At the rev-vdW-DF2 level, S₂Se₅Sn₈Te (space group Pm) (using the Ge₈S₂Se₅Te cell parameters) shows a mean distance to the nearest neighbour of 2.707 Å and a mean distance from the Sn site to its first shell of neighbours of 2.733 Å.

At the PBE+D3(BJ) level, HfSSe (space group P3m1) (+6.75% shear, axes [11̄00] and [0001]) shows a mean distance to the nearest neighbour of 2.577 Å, a shortest distance from S to its first shell of neighbours of 2.535 Å and a longest distance from S to its first shell of neighbours of 2.539 Å.

At the DFT-PBE level, Al2PSb (space group P-4m2) (+2.4% uniaxial strain along [100], other dimensions held) shows a mean distance to the nearest neighbour of 2.510 Å, a shortest distance from Al to its first shell of neighbours of 2.456 Å and a longest distance from Al to its first shell of neighbours of 2.661 Å.

At the DFT-PBE level, a nanosheet of S₂Se₂SnZr (under an in-plane biaxial strain of -3%) shows a mean distance to the nearest neighbour of 2.586 Å, a height between the outermost atoms of 3.310 Å, a shortest distance from S to its first shell of neighbours of 2.504 Å and a longest distance from S to its first shell of neighbours of 2.741 Å.

At the DFT-PBE level, NiAs2 (space group Pnnm) (on the lattice of CuAs2) shows a mean distance to the nearest neighbour of 2.459 Å and a mean distance from the Ni site to its 6 nearest neighbours of 2.478 Å.

According to PBE+D3(BJ), ordered SnS₁.₅Se₀.₅ (space group Pmc2₁) (+2.4% uniaxial deformation along [010], cell otherwise fixed) has a mean distance to the nearest neighbour of 2.613 Å, a shortest distance from S to its first shell of neighbours of 2.590 Å and a longest distance from S to its first shell of neighbours of 2.635 Å.

At the DFT-PBEsol level, TiZrGe2O8 (space group I-4m2) (on the lattice of HfZrGe2O8) shows a mean distance to the nearest neighbour of 1.824 Å and a mean distance from the Ti site to its 8 nearest neighbours of 2.156 Å.

At the DFT-PBEsol level, AsBaCaI (space group Pmm2) (using the BaCaPI cell parameters) shows a mean distance to the nearest neighbour of 2.915 Å and a mean distance from the As site to its 4 nearest neighbours of 2.877 Å.

According to DFT-PBE, Ga₂O₆Zn₃ (space group R3m) (+3% shear, axes [112̄0] and [11̄00]) has a mean distance to the nearest neighbour of 1.977 Å, a shortest distance from Zn to its first shell of neighbours of 1.991 Å and a longest distance from Zn to its first shell of neighbours of 2.000 Å.

According to DFT-r2SCAN, InScO3 (space group Pm-3m) (on the lattice of InAlO3) has a mean distance to the nearest neighbour of 1.985 Å and a mean distance from the Sc site to its 6 nearest neighbours of 1.833 Å.

According to DFT-PBEsol, CuLa (space group Pm3̄m) (using the LaAg cell parameters) has a mean distance to the nearest neighbour of 3.248 Å and a mean distance from the Cu site to its 8 nearest neighbours of 3.248 Å.

At the PBE+D3(BJ) level, CdI2-type I₂Mg ((0001) in-plane biaxial strain of +2.4%, no out-of-plane cell relaxation) shows a mean distance to the nearest neighbour of 2.941 Å, a shortest distance from I to its first shell of neighbours of 2.941 Å and a longest distance from I to its first shell of neighbours of 2.941 Å.

According to DFT-PBE, a sheet of Mo2Se2TeS (+3% biaxial strain in its plane) has a mean distance to the nearest neighbour of 2.565 Å, a height between the outermost atoms of 3.746 Å, a shortest distance from Te to its first shell of neighbours of 2.812 Å and a longest distance from Te to its first shell of neighbours of 2.839 Å.

According to DFT-PBE, GaInO₄Zn (space group R3m) (+1.5% uniaxial deformation along [11̄00], cell otherwise fixed) has a mean distance to the nearest neighbour of 2.020 Å, a shortest distance from Zn to its first shell of neighbours of 2.011 Å and a longest distance from Zn to its first shell of neighbours of 2.037 Å.

At the DFT-PBE level, Cs6OCl4 (space group R-3c) (+2% biaxial strain in the (0001) plane, other dimensions held) shows a mean distance to the nearest neighbour of 3.154 Å, a shortest distance from Cl to its first shell of neighbours of 3.490 Å and a longest distance from Cl to its first shell of neighbours of 3.992 Å.

According to DFT-PBEsol, CCrNTi (space group Pmmm) (+4.5% shear, axes [010] and [001]) has a mean distance to the nearest neighbour of 2.065 Å, a shortest distance from Cr to its first shell of neighbours of 2.065 Å and a longest distance from Cr to its first shell of neighbours of 2.103 Å.